TaMo₃Se₈ (Imm2, No. 44); r²SCAN+rVV10; mean density of states in a window of roughly ±0.4 eV centred on EF 0.302 states/eV per atom